formula & case & method & remark & energy change on adsorption of the intact molecule (negative if bound) [eV] \\
\hline
hydroxyl-covered (-111) face of monoclinic-phase HfO2 with 2.3 singly coordinated and 2.3 bridging OH species per nm² & bis(ethylcyclopentadienyl)ruthenium adsorbed on a full inhibitor layer of (dimethylamino)trimethylsilane (bound by SiMe3(NMe2) + H* → SiC3H9* + C2H7N; 3.1 per nm²), less one molecule per cell,, surface cell area 1.31 nm² & rev-vdW-DF2//r2SCAN+rVV10 & not checked against measurements; the reference layer relaxed to a lower form & -0.43 \\
clean (111) surface of copper & tetrakis(dimethylamido)hafnium adsorbed on a full inhibitor layer of butyltrihydroxysilane (bound by Si(nBu)(OH)3 → SiC4H11O3* + ½ H2; 5.4 per nm²), surface cell area 1.48 nm² & optB88-vdW//r2SCAN+rVV10 & not checked against measurements; the reference layer relaxed to a lower form & -0.72 \\
clean (110) surface of tungsten & MoOF4 adsorbed on a full inhibitor layer of butanethiol (bound by BuSH → C4H9S* + ½ H2; 6.1 per nm²), surface cell area 1.48 nm² & rev-vdW-DF2//r2SCAN+rVV10 & not checked against measurements; the adsorbed precursor is ionized, so this holds only at about one per cell & -1.05 \\
bare (100) face of TiN & RuO4 adsorbed on a full inhibitor layer of methanethiol (bound by MeSH → CH3S* + ½ H2; 6.2 per nm²), surface cell area 1.78 nm² & optB88-vdW//r2SCAN+rVV10 & not checked against measurements & -1.79 \\